DFT-HSE06 predicts that a complex of O on the N site and an Al vacancy defect in AlN (charge +1, spin 3/2, about Cs symmetry, nucleus: Al with 4 N at 1.87 to 1.89 Å, 1.89 Å from the atom with the most spin, mean of 2 alike) (remark: a state with opposed spins is lower; the ground state is unsure; the isotropic part lacks core polarization) has a principal ²⁷Al hyperfine value (smallest in size) of -9.21 MHz, a principal ²⁷Al hyperfine value (middle in size) of -9.93 MHz and a principal ²⁷Al hyperfine value (largest in size) of -10.3 MHz.
DFT-r2SCAN predicts that the Ia-3 phase of In2O3 with aluminum incorporated at 1.56% of its indium sites (4.8×10²⁰ dopants per cm³) (periodic array of neutral dopants, site beside 6 O, at the undoped r2SCAN lattice, site symmetry -3, no spin-orbit coupling) (remark: not checked against measurements; another form is close in energy, and other methods may prefer it) has a shift of the valence band edge on doping (aligned at the host's cores) of 0.010 eV, a spectral weight kept by the valence band edge of 97 %, a share of the valence band edge on Al of 0.0 %, a shift of the conduction band edge on doping (aligned at the host's cores) of 0.011 eV, a spectral weight kept by the conduction band edge of 100 % and a share of the conduction band edge on Al of 0.4 %.
DFT-r2SCAN predicts that glide on (111) with slip vector 1/6[11-2] in GaSb [F-43m] (in the glide set, with 2×10²⁰ free holes per cm³) has a slip vector length of 2.504 Å.
B2GP-PLYP-D3(BJ)//ωB97X-D3(BJ) predicts that dissociative electron ionisation of an isolated MoClBr molecule giving neutral MoCl, Br⁺ and 2 outgoing electrons (remark: not checked against measurements) has a thermochemical threshold energy at 0 K of 15.06 eV.
DFT-r2SCAN gives P on Si's site next to a vacancy of Si in α-quartz SiO2 [P3221] (charge -3, C1 symmetry, local vibrational mode: the 2nd highest of 2 found about its light atoms, mainly a stretch of O-P, in a phonon gap) (remark: its lab check passed, but had no case like this; further local modes may be missing) an isotope shift of the harmonic wavenumber (¹⁸O in place of ¹⁶O at an O 1.59 Å from the defect's P) of -34.3 cm-1.
r2SCAN+rVV10//rev-vdW-DF2 predicts that MoO2I2* dissociation to MoOI2* + O* on B/Mo(110) with 23.2 B atoms/nm² (1.12 nm² cell) (remark: the same calculation in rev-vdW-DF2 missed its lab check on clean surfaces' barriers; the path may rise further; only an estimate, as no saddle converged) has an activation barrier from the adsorbed reactant of 0.23 eV and an energy of the transition state relative to the gas-phase reactant of -1.51 eV.
HSE06-D3(BJ)//r2SCAN+rVV10 predicts that the reaction SiH2Cl2(g) → SiH2Cl* + Cl* (dissociative adsorption) at two neighbouring top atoms (bare Si and bare Si) on 4H-SiC(0001), otherwise H-terminated (0.98 nm² cell) (remark: r2SCAN+rVV10 missed its lab check on barriers; a spin crossing wasn't calculated; its electronic state is in doubt) has an activation barrier (from the adsorbed state) of 0.09 eV, a transition-state energy (relative to the separated reactants) of -0.36 eV, a reverse barrier of 3.12 eV and an overall barrier (largest rise from any state to a later one) of 0.09 eV.
LAK on r2SCAN geometries gives an O atom (bonded to 2 In and 2 Ga at 1.83 to 2.57 Å) in amorphous In-Ga-Zn-O (In:Ga:Zn = 3:2:1) (defect-free, quenched sample 2) (remark: such values missed their lab check; a learned potential made the glass; the sign means little, as η is near 1) a quadrupole coupling C_Q of ¹⁷O of -2.67 MHz.
RPBE//r2SCAN+rVV10 gives the reaction Cl(g) → Cl(surface) on nickel (111) surface, bare before adsorption, with 19.2 × 10¹⁴ Cl atoms/cm² adsorbed (0.62 nm² cell) (remark: r2SCAN+rVV10 missed its lab check; a lower structure may exist; a rebuilt layer, which a real surface needn't reach; its electronic state is in doubt) a mean reaction energy (from zero up to this coverage) of -2.11 eV.
vdW-DF2 gives SiHMe(OEt)2 adsorbed on bare Cu(111) (coverage 0.67 per nm², intact) (remark: the same calculation in r2SCAN+rVV10 missed its lab check) an adsorption energy (negative if bound) of -0.63 eV.
transition-state theory on rev-vdW-DF2//r2SCAN+rVV10 predicts that the reaction O-H* + Hf(NMe2)4 → O-Hf(NMe2)3* + HNMe2 (Hf(NMe2)4 = tetrakis(dimethylamido)hafnium) at a full inhibitor layer of methanesulfonic acid (bound by MeSO3H + OH* → CH3SO3* + H2O; 4.2 per nm²), less one molecule per cell, on OH-terminated amorphous HfO2 (6.7 OH nm⁻²) (1.19 nm² cell, gas at 10 Pa) (remark: not checked against measurements; an unconfirmed saddle; one patch of a glass that a learned potential made; the reference layer relaxed to a lower form; with estimated vibrations) has a Arrhenius activation energy of the reaction from the adsorbed state (250 °C) of 0.52 eV, a log10 of the rate constant of the reaction from the adsorbed state in s⁻¹ (250 °C) of 2.9 and a log10 of the reaction probability per collision (250 °C) of -10.6.
r2SCAN with semicore states predicts that a Zn atom (bonded to 4 O at 1.93 to 2.01 Å) in amorphous InZnO_x (In/Zn = 1/1) (defect-free, quenched sample 3) (remark: such values missed their lab check; a learned potential made the glass) has a quadrupole coupling C_Q of ⁶⁷Zn of -17.8 MHz.